First-principles data

(100) CuIn<sub>2</sub>PSe<sub>2</sub> surface (I-4m2), 10.3 Å slab
functional: r²SCAN
ionization potential: 4.5 eV

Rb5Cl4I (I4/mmm), (110) surface, 10.1 Å film
functional: SG4
ionization potential: 5.4 eV

(010) Al<sub>5</sub>NAs<sub>4</sub> surface (Cm), 5.8 Å slab
functional: HISS
ionization potential: 6.0 eV

(101) tetragonal scheelite BiVO<sub>4</sub> surface (I4<sub>1</sub>/a), 9.3 Å slab
functional: r²SCAN+D3(BJ)-ATM
ionization potential: 6.4 eV

ReSTe (P-1), sheet, 1 layer
functional: LDA
ionization potential: 5.3 eV

Na<sub>2</sub>PtI<sub>6</sub> (R-3), 2D sheet, thickness of 2 layers
functional: LDA
ionization potential: 6.5 eV

(110) Rb<sub>4</sub>HfTe<sub>4</sub> surface (I-42m), 20.9 Å slab
functional: r²SCAN
ionization potential: 4.3 eV

(100) YAuO surface (P4/nmm), 9.5 Å slab
functional: r²SCAN
ionization potential: 3.8 eV